DFT results

| formula | space group | case | functional | remark | result |
|---|---|---|---|---|---|
| FrCrSe2 | R-3m | - | DFT-r2SCAN | - | unit-cell edge length a 3.924 Å; c 24.52 Å; calculated density 6.595 g cm⁻³; ⟨d_NN⟩ 2.857 Å; minimum nearest-neighbour distance 2.613 Å |
| manganese(II) fluorosulfate | P-3 | two-dimensional crystal, 2-layer stack | r2SCAN+D3(BJ) | - | CBM depth below vacuum 2.3 eV |
| calcium titanium oxide | R-3 | O_i^{0}, supercell size: 40 atoms, reference: pure elements | DFT (LDA) | doubtful: it includes the strain energy of another functional's geometry | defect formation energy 0.5 eV |
| Ca6NiSb2 | P-62m | (10-10) face, 14.2 Å thick film | DFT (LDA) | doubtful: it includes the strain energy of another functional's geometry | surface energy σ 0.6 J/m² |
| Pt2SnU | P63/mmc | (11-20) face, 6.2 Å thick film | DFT-r2SCAN | doubtful | magnetization M 0.4 μ_B/atom |
| CoTi | Pnma | - | optB88-vdW | - | D(E) averaged from about 0.2 eV below to about 0.2 eV above E_F 0.870 states/eV per atom |
| Mo3Cr4 | I4/mmm | - | v2-sregTM | - | D(E) averaged from about 0.2 eV below to about 0.2 eV above E_F 0.713 states/eV per atom |
| AlB2-type chromium diboride | P6/mmm | P_B, doped with 6.25% phosphorus | PBEsol+DMFT | - | largest long-lived d-shell local moment in the paramagnetic state 1.310 μB; maximum equal-time d-shell moment 2.282 μB |
| SrRuSb2 | P4/nmm | (100) surface, 8.7 Å film | r2SCAN+D3(BJ)-ATM | - | D(E) averaged from about 0.2 eV below to about 0.2 eV above E_F 0.849 states/eV per atom |
| AuCu5 | Cmmm | - | DFT (LDA) | - | calculated band-gap energy 0.0 eV |
| SrPt3Si2 | P63/mmc | Co substituting for Pt (7-fold site), 1 in 18 | DFT-r2SCAN | - | substitutional energy 1.4 eV |
| Mo3NbS7Se | Pm | Cr_Mo (next to 6 S), 1-in-6 replacement | r2SCAN+D3(BJ) | - | unit-cell edge length a 5.576 Å; lattice parameter b 3.230 Å; c 12.30 Å; average nearest-neighbor distance at the 6-coordinate dopant site 2.364 Å; change in cell volume per atom -0.326 % |
| C3MoTi3 | Cmcm | (001) face, 8.6 Å thick film | PET-OMAD-S (machine-learned potential) | - | surface energy σ 2.0 J/m² |
| TiMo6Co | C2/m | neutral Mo vacancy (next to 3 Co, 10 Mo and 1 Ti), 24-atom cell | DFT-PBEsol | doubtful: the average over energy may be far from the value at the Fermi level itself, and can even change the other way | D(E) averaged from about 0.4 eV below to about 0.4 eV above E_F 0.945 states/eV per atom |
| Mo4Rh5W | P4/mmm | Hf_Mo (site 2 of 2), doped with 12.5% hafnium | DFT-r2SCAN | - | unit-cell edge length a 2.749 Å; c 19.50 Å; average nearest-neighbor distance at the 12-coordinate dopant site 2.796 Å; change in cell volume per atom 1.500 % |
| Ta2NbW5 | I4/mmm | - | DFT-PBEsol | - | E_f -0.1 eV per atom |
| BrF2GeTl | P21/m | two-dimensional crystal, 3-layer stack | rVV10 | - | ⟨d_NN⟩ 2.247 Å; vertical height h between the lowest and highest atoms 19.55 Å; mean interlayer spacing ⟨d⟩ 7.061 Å |
| AgNa2O4P | I-42m | - | DFT-PBEsol | - | E_f -1.8 eV per atom |
| Pt7Rh2 | P-31m | - | DFT-r2SCAN | - | unit-cell edge length a 4.788 Å; c 6.776 Å |
| Co2HfSi2 | I4/mmm | Bi_Si, doped with 10% bismuth | DFT-HSE06 | - | D(E) averaged from about 0.4 eV below to about 0.4 eV above E_F 0.305 states/eV per atom |
| CeScSb | I4/mmm | - | DFT-PBEsol | - | calculated band-gap energy 0.0 eV |
| A15 PdV3 | - | Mo_V, doped with 8.33% molybdenum | r2SCAN+D3(BJ) | - | D(E) averaged from about 0.4 eV below to about 0.4 eV above E_F 1.226 states/eV per atom |
| AgCo2Ni | P4mm | (110) face, 5.5 Å thick film | GAM | - | electron work function 4.4 eV |
| Ca2N4SnZr | P2/m | Vac_Ca^{0} (site 1 of 2), 32-site supercell | r2SCAN+D3(BJ)-ATM | doubtful: the moment doesn't fit the electron count, so bands are partly filled on this k-mesh | net magnetic moment of the simulation cell (spin only) 1.778 μB; highest spin moment of any atom 0.288 μB |